{"compound": "Pd3Zn6IrRu2", "space_group": "Cmmm, #65", "method": "vdW-DF-C09", "remark": "doubtful: it includes the strain energy of another functional's geometry", "ΔHf [eV atom⁻¹]": -0.28}
{"compound": "Ca2Sr2Sb2S", "space_group": "I4/mmm, #139", "method": "PET-OMat-S (machine-learned potential)", "Voigt–Reuss–Hill shear modulus [GPa]": 24.43, "aggregate Young's modulus Y (VRH) [GPa]": 60.02, "single-crystal elastic constant C11 [GPa]": 91.37, "single-crystal elastic constant C12 [GPa]": 4.98, "single-crystal elastic constant C13 [GPa]": 13.23, "single-crystal elastic constant C33 [GPa]": 85.67}
{"compound": "MgCd3Hg2Te6", "space_group": "P3m1", "system": "+3.6% uniaxial strain along [1-100]", "method": "mTASK", "computed Eg (direct) [eV]": 0.707}
{"compound": "K3ScBr6", "space_group": "C2/m", "method": "PBEsol", "volume per atom [A^3/atom]": 34.4}